Simulation summary

Calculations on Y(BH4)3 [Fm-3c] with r2SCANh yield a formation enthalpy of -0.34 eV/atom.
Calculations on Sn2ClF3 [P213] with r2SCAN yield a formation enthalpy of -2.12 eV/atom.
With r2SCAN+rVV10, we obtain for Pd3NdH4 [Imm2, no. 44] a formation enthalpy of -0.48 eV/atom.
With r2SCAN+rVV10, we obtain for MoNbZrS5 [Cmcm, no. 63] a formation enthalpy of -1.36 eV/atom.
With r2SCAN, we obtain for Co2Th [I41/amd, no. 141] a formation enthalpy of -0.08 eV/atom.
With r2SCAN+U, we obtain for MoSrO2 [P4/mmm, no. 123] a formation enthalpy of -2.26 eV/atom.
With r2SCAN, we obtain for Mg2Y2BaC3 [P4mm, no. 99] a formation enthalpy of -0.17 eV/atom.
With r2SCAN+rVV10, we obtain for TlRbGe2Te3 [P213, no. 198] (treated as non-magnetic) a formation enthalpy of -0.32 eV/atom.
With r2SCAN+rVV10, we obtain for BiY3O6 [Ibca, no. 73] a formation enthalpy of -3.24 eV/atom.
With r2SCAN+U, we obtain for MgLa2O4 [Pbam, no. 55] (treated as non-magnetic) a formation enthalpy of -3.38 eV/atom.
With r2SCAN, we obtain for Fe7Nb4Ge [P-3m1, no. 164] a formation enthalpy of -0.13 eV/atom.
Calculations on Al3InO6 [P21/c, no. 14] with r2SCAN yield a formation enthalpy of -2.88 eV/atom.
Calculations on LuV2Zn4 [I4/mmm] with r2SCAN yield a formation enthalpy of -0.27 eV/atom.
Calculations on SnTiO2 [P2/m, no. 10] with r2SCAN+U+rVV10 yield a formation enthalpy of -2.43 eV/atom.
With r2SCAN+rVV10, we obtain for NiHfAs2 [R-3m, no. 166] a formation enthalpy of -0.74 eV/atom.
With r2SCAN, we obtain for Al3NiGe3 [P-3m1, no. 164] a formation enthalpy of -0.19 eV/atom.
With r2SCAN, we obtain for Fe3Ir4B [P63/mmc] a formation enthalpy of -0.15 eV/atom.
Calculations on Co2Zn3Sb4 [C2/m] with r2SCAN+rVV10 yield a formation enthalpy of 0.00 eV/atom.
Calculations on WNbGaO6 [Pbcn, no. 60] with r2SCAN yield a formation enthalpy of -2.31 eV/atom.
With r2SCAN+rVV10, we obtain for Zn6Te2Se4O8 [P21, no. 4] (treated as non-magnetic) a formation enthalpy of -1.11 eV/atom.
Calculations on NiY2SrO5 [Pna21, no. 33] with r2SCAN+U yield a formation enthalpy of -3.13 eV/atom.
Calculations on K2Ba3Nb2Re2O13 [I4/mmm] with r2SCAN yield a formation enthalpy of -2.59 eV/atom.
With r2SCAN, we obtain for LaTa7O19 [P-6c2] a formation enthalpy of -3.21 eV/atom.
Calculations on Nb4S5 [R3m, no. 160] with r2SCAN+rVV10 yield a formation enthalpy of -1.22 eV/atom.
With r2SCAN+rVV10, we obtain for BiIn5Se [P21/m, no. 11] a formation enthalpy of -0.11 eV/atom.
With r2SCAN, we obtain for WLaSr3N5 [P2/c, no. 13] a formation enthalpy of -1.21 eV/atom.
Calculations on Ga8C [C2/m, no. 12] with r2SCAN yield a formation enthalpy of 0.04 eV/atom.
Calculations on TiO6N2 [P-1, no. 2] with r2SCAN+U+rVV10 yield a formation enthalpy of -1.24 eV/atom.
With r2SCAN, we obtain for MgHf3 [P4/nmm] (no spin) a formation enthalpy of 0.05 eV/atom.
With r2SCAN, we obtain for Ga2Hf2N [P-1, no. 2] a formation enthalpy of -0.97 eV/atom.
With r2SCAN+rVV10, we obtain for Hg2Te [P-4m2, no. 115] a formation enthalpy of -0.01 eV/atom.
Calculations on Hf3Al2N5 [R3m, no. 160] with r2SCAN yield a formation enthalpy of -1.65 eV/atom.